DFT results

[r2SCAN + SOC] C₁₃H₁₀ClN₃OS (P-1): valence-band spin-splitting energy = 0.00 meV, valence-band spin-splitting coefficient α = 0.00 eV Å, spin splitting of the conduction band = 0.00 meV, spin-splitting parameter α of the conduction band = 0.00 eV Å
[r2SCAN + SOC] Cl₈Mg₃Na₂ (R-3m): valence-band spin-splitting energy = 0.00 meV, valence-band spin-splitting coefficient α = 0.00 eV Å, spin splitting of the conduction band = 0.00 meV, spin-splitting parameter α of the conduction band = 0.00 eV Å
[r2SCAN + SOC] dihydrogen selenide (H₂Se) (Pbcm): valence-band spin-splitting energy = 0.00 meV, valence-band spin-splitting coefficient α = 0.00 eV Å, spin splitting of the conduction band = 0.00 meV, spin-splitting parameter α of the conduction band = 0.00 eV Å
[r2SCAN + SOC] BrIK (C2/m): valence-band spin-splitting energy = 0.00 meV, valence-band spin-splitting coefficient α = 0.00 eV Å, spin splitting of the conduction band = 0.00 meV, spin-splitting parameter α of the conduction band = 0.00 eV Å
[r2SCAN + SOC] Be₂Br₃Cl (Cm): valence-band spin-splitting energy = 26 meV, spin splitting of the conduction band = 0.00 meV
[r2SCAN + SOC] F₂K₅O₄Rh (Amm2): valence-band spin-splitting energy = 0.00 meV, spin splitting of the conduction band = 0.00 meV
[r2SCAN + SOC] Rb2CaBe2S4 (C2/m): valence-band spin-splitting energy = 0.00 meV, valence-band spin-splitting coefficient α = 0.00 eV Å, spin splitting of the conduction band = 0.00 meV, spin-splitting parameter α of the conduction band = 0.00 eV Å
[r2SCAN + SOC] C17H18O3 (P-1): valence-band spin-splitting energy = 0.00 meV, valence-band spin-splitting coefficient α = 0.00 eV Å, spin splitting of the conduction band = 0.00 meV, spin-splitting parameter α of the conduction band = 0.00 eV Å
[r2SCAN + SOC] CH₃CsN₂O (P2₁2₁2₁): valence-band spin-splitting energy = 0.00 meV, spin splitting of the conduction band = 0.00 meV
[r2SCAN + SOC] Ba₃P₆Si₄ (P2₁/m): valence-band spin-splitting energy = 0.00 meV, valence-band spin-splitting coefficient α = 0.00 eV Å, spin splitting of the conduction band = 0.00 meV, spin-splitting parameter α of the conduction band = 0.00 eV Å
[r2SCAN + SOC] O₁₂Tl₆W (R-3): valence-band spin-splitting energy = 0.00 meV, valence-band spin-splitting coefficient α = 0.00 eV Å, spin splitting of the conduction band = 0.00 meV, spin-splitting parameter α of the conduction band = 0.00 eV Å
[r2SCAN + SOC] LiTaSiO5 (P21/c): valence-band spin-splitting energy = 0.00 meV, valence-band spin-splitting coefficient α = 0.00 eV Å, spin splitting of the conduction band = 0.00 meV, spin-splitting parameter α of the conduction band = 0.00 eV Å
[r2SCAN + SOC] BiGaSe₅Sr₂ (Cmc2₁): valence-band spin-splitting energy = 25 meV, spin splitting of the conduction band = 5 meV, spin-splitting parameter α of the conduction band = 0.19 eV Å
[r2SCAN + SOC] CeCl₆NaRb (P-31c): valence-band spin-splitting energy = 0.00 meV, valence-band spin-splitting coefficient α = 0.00 eV Å, spin splitting of the conduction band = 0.00 meV, spin-splitting parameter α of the conduction band = 0.00 eV Å
[r2SCAN + SOC] LaMoN₃ (P2₁/m): valence-band spin-splitting energy = 0.00 meV, valence-band spin-splitting coefficient α = 0.00 eV Å, spin splitting of the conduction band = 0.00 meV, spin-splitting parameter α of the conduction band = 0.00 eV Å
[r2SCAN + SOC] BiKMgS₃ (P2₁/m): valence-band spin-splitting energy = 0.00 meV, valence-band spin-splitting coefficient α = 0.00 eV Å, spin splitting of the conduction band = 0.00 meV, spin-splitting parameter α of the conduction band = 0.00 eV Å
[r2SCAN + SOC] AgBrCl₆ (P-1): valence-band spin-splitting energy = 0.00 meV, valence-band spin-splitting coefficient α = 0.00 eV Å, spin splitting of the conduction band = 0.00 meV, spin-splitting parameter α of the conduction band = 0.00 eV Å
[r2SCAN + SOC] Ta2FePdSn2 (I-42d): valence-band spin-splitting energy = 34 meV, valence-band spin-splitting coefficient α = 0.17 eV Å, spin splitting of the conduction band = 7 meV
[r2SCAN + SOC] C₈H₁₁Br₃Ti (P-1): valence-band spin-splitting energy = 0.00 meV, valence-band spin-splitting coefficient α = 0.00 eV Å, spin splitting of the conduction band = 0.00 meV, spin-splitting parameter α of the conduction band = 0.00 eV Å
[r2SCAN + SOC] Al₅Na₁₇O₁₆ (Cm): valence-band spin-splitting energy = 1 meV, spin splitting of the conduction band = 0.00 meV
[r2SCAN + SOC] Br₆Fr₂InY (Fm-3m): valence-band spin-splitting energy = 0.00 meV, valence-band spin-splitting coefficient α = 0.00 eV Å, spin splitting of the conduction band = 0.00 meV, spin-splitting parameter α of the conduction band = 0.00 eV Å
[r2SCAN + SOC] IInTe (P2₁/c): valence-band spin-splitting energy = 0.00 meV, valence-band spin-splitting coefficient α = 0.00 eV Å, spin splitting of the conduction band = 0.00 meV, spin-splitting parameter α of the conduction band = 0.00 eV Å
[r2SCAN + SOC] ClO₃Ra₂Y (P4/nmm): valence-band spin-splitting energy = 0.00 meV, valence-band spin-splitting coefficient α = 0.00 eV Å, spin splitting of the conduction band = 0.00 meV, spin-splitting parameter α of the conduction band = 0.00 eV Å
[r2SCAN + SOC] C13H8CuF3N2Se (C2/m): valence-band spin-splitting energy = 0.00 meV, valence-band spin-splitting coefficient α = 0.00 eV Å, spin splitting of the conduction band = 0.00 meV, spin-splitting parameter α of the conduction band = 0.00 eV Å